Compound; Space group; Case; Functional; Remark; Result; measured
HfReS2Te2; P3m1; -; rVV10; -; "ρ_calc 7.760 g/cm³; avg. NN distance r_NN 2.614 angstrom; unit-cell edge length a 3.618 angstrom; unit-cell edge length c 12.91 angstrom; average distance from the Re site to its 6 nearest neighbors 2.609 angstrom"; -
CaSe7Y4; Cm; -; DFT-PBEsol; -; "ρ_calc 5.183 g/cm³; avg. NN distance r_NN 2.807 angstrom; unit-cell edge length a 13.20 angstrom; b lattice parameter 3.946 angstrom; unit-cell edge length c 12.10 angstrom; interaxial angle β in the conventional cell 105.3 degrees"; -
Cu3Mg4Zn; P4/mmm; -; DFT-r2SCAN; -; "ρ_calc 4.682 g/cm³; avg. NN distance r_NN 2.719 angstrom; unit-cell edge length a 4.431 angstrom; unit-cell edge length c 6.381 angstrom; average distance from the Zn site to its 8 nearest neighbors 2.753 angstrom"; -
B20 AlPd; -; +2% (001) biaxial strain; DFT-r2SCAN; -; "ρ_calc 7.522 g/cm³; avg. NN distance r_NN 2.555 angstrom; shortest Al–neighbor distance in the first coordination shell 2.555 angstrom; maximum first-shell bond length around aluminum 2.701 angstrom; out-of-plane strain normal to (001) -1.630 %"; unstrained AlPd (rhombohedral, R-3): density = 7.75 g/cm³ (298 K, X-ray density, X-ray diffraction)
AlAs2B6P5; R3m; -; DFT-r2SCAN; -; "ρ_calc 3.562 g/cm³; avg. NN distance r_NN 2.014 angstrom; unit-cell edge length a 3.298 angstrom; unit-cell edge length c 58.87 angstrom; average distance from the B site to its 4 nearest neighbors 2.010 angstrom"; -
CsNaNb2O6; Pm; -; DFT-r2SCAN; -; "ρ_calc 4.713 g/cm³; avg. NN distance r_NN 2.043 angstrom; unit-cell edge length a 5.305 angstrom; b lattice parameter 3.799 angstrom; unit-cell edge length c 7.652 angstrom; interaxial angle β in the conventional cell 90.00 degrees"; -
TiNbMo; Imma; -; DFT-r2SCAN; -; "ρ_calc 7.415 g/cm³; avg. NN distance r_NN 2.780 angstrom; unit-cell edge length a 5.211 angstrom; b lattice parameter 5.449 angstrom; unit-cell edge length c 7.468 angstrom; average distance from the Ti site to its 16 nearest neighbors 3.150 angstrom"; -
Ba2Ga3Sr; P-1; -; DFT-r2SCAN; -; "ρ_calc 4.190 g/cm³; avg. NN distance r_NN 2.995 angstrom; unit-cell edge length a 7.641 angstrom; b lattice parameter 7.659 angstrom; unit-cell edge length c 9.224 angstrom; average distance from Ba to its 6 nearest neighbors 3.503 angstrom"; -
AuF6Lu; R-3; -; DFT-PBEsol; -; "ρ_calc 5.658 g/cm³; avg. NN distance r_NN 2.108 angstrom; average distance from the Lu site to its 6 nearest neighbors 2.108 angstrom"; -
CuLaPtY; Amm2; -; DFT-r2SCAN; -; "ρ_calc 8.582 g/cm³; avg. NN distance r_NN 2.880 angstrom; unit-cell edge length a 4.513 angstrom; b lattice parameter 3.900 angstrom; unit-cell edge length c 10.70 angstrom; average distance from the Cu site to its 9 nearest neighbors 2.986 angstrom"; -
CaSn2Te3; P-3m1; -; DFT-r2SCAN; -; "ρ_calc 5.565 g/cm³; avg. NN distance r_NN 3.196 angstrom; unit-cell edge length a 4.520 angstrom; unit-cell edge length c 11.13 angstrom; average distance from the Ca site to its 6 nearest neighbors 3.202 angstrom"; -
LaAlPAs; R3m; -; DFT-r2SCAN; -; "ρ_calc 3.885 g/cm³; avg. NN distance r_NN 2.573 angstrom; unit-cell edge length a 4.249 angstrom; unit-cell edge length c 44.57 angstrom; average distance from the La site to its 4 nearest neighbors 2.823 angstrom"; -
Cr3S3Se3V; P1; -; DFT-r2SCAN; not the ground state; "ρ_calc 4.723 g/cm³; avg. NN distance r_NN 2.441 angstrom; unit-cell edge length a 6.174 angstrom; b lattice parameter 6.189 angstrom; unit-cell edge length c 6.604 angstrom; average distance from Se to its 4 nearest neighbors 2.538 angstrom"; -
HLiPr2S3; Immm; -; DFT-PBEsol; -; "ρ_calc 5.227 g/cm³; avg. NN distance r_NN 2.387 angstrom; unit-cell edge length a 3.858 angstrom; b lattice parameter 4.312 angstrom; unit-cell edge length c 14.74 angstrom; average distance from the S site to its 2 nearest neighbors 2.515 angstrom"; -
Ag2Al; I4/mmm; -; DFT-r2SCAN; -; "ρ_calc 8.219 g/cm³; avg. NN distance r_NN 2.736 angstrom; unit-cell edge length a 3.288 angstrom; average distance from the Ag site to its 14 nearest neighbors 2.963 angstrom"; Ag2Al (Mg type (hP2), P63/mmc): density = 8.12 g/cm³
KNa2P; Fm-3m; -; DFT-r2SCAN; -; "ρ_calc 2.094 g/cm³; avg. NN distance r_NN 3.103 angstrom; unit-cell edge length a 7.166 angstrom; average distance from the P site to its 8 nearest neighbors 3.103 angstrom"; -
PdAl2Se4; P-42m; -; DFT-r2SCAN; -; "ρ_calc 4.653 g/cm³; avg. NN distance r_NN 2.416 angstrom; unit-cell edge length a 5.273 angstrom; unit-cell edge length c 6.113 angstrom; average distance from the Pd site to its 4 nearest neighbors 2.511 angstrom"; -
Pb2MgN6C6O6; R-3; -; DFT-HSE06; -; "ρ_calc 4.984 g/cm³; avg. NN distance r_NN 1.475 angstrom; unit-cell edge length a 6.840 angstrom; average distance from the Pb site to its 9 nearest neighbors 2.785 angstrom"; -
ScBiSbInO6; R3; -; DFT-PBEsol; -; "ρ_calc 6.873 g/cm³; avg. NN distance r_NN 2.076 angstrom; unit-cell edge length a 5.797 angstrom; unit-cell edge length c 14.61 angstrom; average distance from Bi to its 6 nearest neighbors 2.417 angstrom; average distance from Sb to its 6 nearest neighbors 2.382 angstrom"; -
Nb2Ru; P4/mmm; -; DFT-r2SCAN; -; "ρ_calc 9.623 g/cm³; avg. NN distance r_NN 2.762 angstrom; unit-cell edge length a 3.207 angstrom; unit-cell edge length c 9.628 angstrom; average distance from the Nb site to its 8 nearest neighbors 2.781 angstrom"; -
Co2Ni3PtSc6; I4mm; -; DFT-PBEsol; -; "ρ_calc 6.821 g/cm³; avg. NN distance r_NN 2.694 angstrom; unit-cell edge length a 4.419 angstrom; unit-cell edge length c 18.91 angstrom; average distance from Ni to its 8 nearest neighbors 2.722 angstrom; average distance from Pt to its 8 nearest neighbors 2.755 angstrom"; -
GeV5; Cmmm; -; DFT-r2SCAN; -; "ρ_calc 6.801 g/cm³; avg. NN distance r_NN 2.557 angstrom; unit-cell edge length a 4.133 angstrom; b lattice parameter 12.31 angstrom; unit-cell edge length c 3.142 angstrom; average distance from the Ge site to its 14 nearest neighbors 2.763 angstrom"; -
Cl4Cs3Fr; Cmmm; -; DFT-r2SCAN; -; "ρ_calc 3.624 g/cm³; avg. NN distance r_NN 3.508 angstrom; unit-cell edge length a 9.967 angstrom; b lattice parameter 14.09 angstrom; unit-cell edge length c 4.981 angstrom; average distance from the Cl site to its 6 nearest neighbors 3.523 angstrom"; -
NiAs-type BeTe; -; -; DFT-r2SCAN; -; "ρ_calc 5.840 g/cm³; avg. NN distance r_NN 2.689 angstrom; unit-cell edge length a 3.856 angstrom; unit-cell edge length c 6.033 angstrom; smallest separation between any beryllium atom and another atom 2.689 angstrom"; BeTe (zincblende, F-43m): density = 5.09 g/cm³ (calculated density)